r2SCAN run on Ba₃Ta₂O₇ (I4/mmm) finished: free path beyond which half of the heat is carried at 300 K by the Boltzmann equation in r2SCAN = 35.9 nm, share of the heat-carrying phonons' scattering that is by four-phonon collisions at 300 K by the Boltzmann equation in r2SCAN = 6.2 %